First-principles data

Crystal, Space group, Theory, Calculated energy band gap [eV]
Tl6MgO4, R3, HSE06, 1.40